| compound | space group | case | theory | remark | result | measured |
|---|---|---|---|---|---|---|
| ordered WS1.5Se0.5 | P2/m | 2D form, 4 layers | PBE0@PBE | - | calculated minimum direct band gap 2.688 eV | - |
| ordered Hf0.5Zr0.5N | I4_1/amd | (001) surface, 9.0 Å film | DFT-PBE | - | vacuum work function 2.10 eV | - |
| ordered InP0.8Sb0.2 | R3m | - | DFT-PBEsol | - | frequency of the lowest Γ-point optical mode (negative values denote imaginary frequencies) 26.83 cm⁻¹ | - |
| Zn2HgMgO4 | P3m1 | (11-20) surface, 8.4 Å film | WC | - | ionisation energy 5.27 eV | - |
| ZnCdMg2O4 | Cm | neutral V(Zn) defect, 32-atom cell | DFT-PBE | - | total spin moment m_s of the cell 2 μB; highest spin magnetic moment among all atomic sites 0.381 μB | - |
| rhodochrosite (MnCO3) | R-3c | neutral V(Mn) defect, 40-atom cell | DFT-r2SCAN | - | total spin moment m_s of the cell 3 μB; highest spin magnetic moment among all atomic sites 4.574 μB | - |
| Na3PS2Se2 | P2_1 | - | revTPSS | doubtful: it includes the strain energy of another functional's geometry | enthalpy of formation -0.87 eV per atom | - |
| ordered W0.25Mo0.75Se2 | P-6m2 | - | r2SCAN+D3(BJ) | - | cell length a 3.301 Å; c-axis lattice parameter 26.04 Å | - |
| ordered Hf0.25Ti0.75O2 | Pm | neutral V(O) defect (site 5 of 8), 24-atom cell | DFT-PBEsol | - | mean outward relaxation of the nearest neighbours around the defect -0.041 Å; maximum host-atom displacement Δr_max 0.335 Å | - |
| PtSnS2Se2 | Pm | - | PET-OMat-S+D3(BJ) (machine-learned potential) | - | frequency of the lowest Γ-point optical mode (negative values denote imaginary frequencies) 92.66 cm⁻¹ | - |
| NiAs2 | Fm-3m | (110) surface, 8.3 Å film | DFT-PBE | - | surface energy 0.55 J/m^2 | - |
| InTe | P6_3/mmc | 2D form, 1 layer | PBE+D3(BJ) | - | ionisation energy 5.46 eV | - |
| HfTa2Nb3N6 | Pm | neutral C interstitial, 24-atom cell, from the pure elements | DFT-PBEsol | - | defect formation energy 4.71 eV | - |
| ScSiGeNbO8 | I-4m2 | - | DFT-PBEsol | - | K_0 214 GPa | - |
| wurtzite GaN | P63mc | (10-10) surface, 11.2 Å film | PBE+D3(BJ) | - | ionisation energy 5.67 eV | GaN (P63mc): ionisation energy 7.5 eV (p-type; sum of electron affinity and band gap) |
| Bi3SbTe6 | - | Mg(Bi) defect (site 2 of 3) in a sheet, 1 in 6 | MACE-MPA-0 (machine-learned potential) | - | energy of substitution -0.72 eV | - |